Calculated properties

polar orthorhombic HfO2 (Pca21, #29), point defect W_Hf, charge -1, spin 3/2, about C1 symmetry, nucleus: W with 6 O at 2.07 to 2.23 Å, part of the defect and with the most spin; HSE (remark: transition-metal guests' couplings missed their lab check; much of the isotropic part may be the PAW potential's error; the PAW potential made test molecules' isotropic parts too large; the electron may be partly the host's own; the orbital term is left out, and may be large; the isotropic part lacks core polarization; in a test radical the isotropic part was over 25% off the all-electron value); tungsten-183 principal hyperfine parameter of least magnitude -149 MHz; ¹⁸³W A-tensor principal component with the second-largest absolute value -153 MHz; tungsten-183 hyperfine interaction tensor eigenvalue of greatest magnitude -160 MHz